Task: estimate the DFT (r2SCAN) result for a neutral As-on-Ga antisite (next to 2 As and 2 Sb) in Ga6PAs3Sb2 (C222) (24-atom cell).
Answer: mean outward shift of the defect site's first shell of neighbours 0.111 Å and largest shift of a host atom 0.317 Å

Task: estimate the hybrid DFT (HSE06) result for a neutral Te vacancy in Mg2SeTe (R3m) (52-atom cell).
Answer: mean outward shift of the defect site's first shell of neighbours -0.280 Å and largest shift of a host atom 0.585 Å

Q: What does DFT (r2SCAN) give for a neutral vacancy on the Al sublattice (site 3 of 9) in triclinic indium aluminum antimonide (InAl9Sb10) (P1, triclinic) (40-atom host supercell)?
A: The mean outward shift of the defect site's first shell of neighbours is -0.163 Å and the largest shift of a host atom is 0.273 Å.

Q: What does DFT-PBEsol give for a neutral vanadium-on-S antisite defect in trigonal VCsS2O8 (P-3, trigonal) (36-atom host supercell)?
A: The mean outward shift of the defect site's first shell of neighbours is 0.222 Å and the largest shift of a host atom is 0.307 Å.